SrPtGa3 in Cmcm / r2SCAN / a 6.346 angstrom / unit-cell edge length b 10.44 angstrom / unit-cell edge length c 6.071 angstrom / D_calc 8.126 g/cm3 / average nearest-neighbor distance 2.661 angstrom / shortest nearest-neighbor distance 2.488 angstrom
TiSi3TaC5 in P3m1, Mo-for-Ta substitution, 1/4 substitution / r2SCAN / a 3.175 angstrom / unit-cell edge length c 13.28 angstrom / ⟨dNN⟩ (dopant site, 4-fold coordination) 2.002 angstrom / relative change in mean atomic volume -0.661 %